DFT results

Q: What does DFT-HSE06 give for the neutral oxygen vacancy (site 1 of 4) in HfO6Pb2Ti (#8) (relative to the pure elements, supercell of 30 atoms) (remark: doubtful: it includes the strain energy of another functional's geometry)?
A: The formation energy is 4.6 eV.

Task: estimate the DFT-PBEsol result for SrHg2In2 (I4/mmm).
Answer: volume 26 Å³ per atom

Q: What does DFT-PBEsol give for Zr2CoNi3Si4 (P-4m2)?
A: The density of states within about 0.4 eV of the Fermi level is 0.481 states/eV per atom, the spin polarisation near the Fermi level is 4.45 % and the largest spin moment on one atom is 0.348 μB.

Task: estimate the Stillinger-Weber (force field) result for ordered ZnS0.75Te0.25 (#160).
Answer: volume 22 Å³ per atom

Q: What does DFT-HSE06 give for the (110) surface of Cu2MoPt3 (#123) (11.7 Å thick film)?
A: The work function is 5.0 eV.

Q: What does DFT-PBEsol give for N substituting for S (site 4 of 5) in W3MoS5Te3 (Pm) (1 in 10) (remark: doubtful: it includes the strain energy of another functional's geometry)?
A: The substitution energy is 0.8 eV.

Task: estimate the DFT-PBEsol result for yttrium on the lanthanum site (17-fold site) in La3Ru2Zn9 (#12) (1 in every 6 substituted).
Answer: substitution energy -0.1 eV

Task: estimate the DFT-r2SCAN result for gallium on the zinc site in Bi4Ca2MgZn (#5) (1 in every 4 substituted).
Answer: density of states within about 0.4 eV of the Fermi level 0.209 states/eV per atom